Calculated properties

HSE06 gives the (11-20) surface of Ca2LaBiO6 (R-3) (9.0 Å film) a surface energy of 0.91 J/m2.
r2SCAN gives a (100) slab of HfAu5 (Cmmm, no. 65) (13.0 Å film) a surface energy of 1.07 J/m2.